crystal; system; method; remark; metastable transition level above valence band (+5/+4) [eV]; metastable transition level below conduction band (+5/+4) [eV]
monoclinic HfO₂; nearest-neighbor C_O–Lu_Hf pair; HSE06; "the host may rearrange around C_O–Lu_Hf(+5); C_O–Lu_Hf(+5) may not be converged"; 2.84; 2.85